Calculated properties

When a surface Co atom (bonded to 9 Co, and to Ti of the adsorbate; level with the adsorbate-free surface's top heavy atom; one of 2 alike) beside the adsorbed product of the step Ti(NMe2)4 → Ti(NMe2)3* + NMe2* on adsorbate-free Co(0001) (coverage 1.19 × 10¹⁴ cm⁻²) is calculated with RPBE ΔSCF on r²SCAN+rVV10 geometries (remark: its lab check passed, but had no case like this; the product may have lower forms; about the mean of a spin-split line), the ΔE_B(Co 2p3/2) relative to the substrate line is -0.06 eV.